DFT results

B1 MgO, scandium dopant on a magnesium site (Sc_Mg), charge 0, spin 1/2, about D4h symmetry, nucleus: Sc with 6 O at 2.14 to 2.21 Å, part of the defect and with the most spin by HSE06 (remark: transition-metal guests' couplings missed their lab check; the orbital term is left out, and may be large) => ⁴⁵Sc principal hyperfine coupling constant (smallest in magnitude) -90.6 MHz, middle-magnitude principal ⁴⁵Sc HFCC -90.6 MHz, largest-magnitude principal value of the ⁴⁵Sc hyperfine tensor -215 MHz, ⁴⁵Sc hyperfine A_iso (core-polarization term) -151 MHz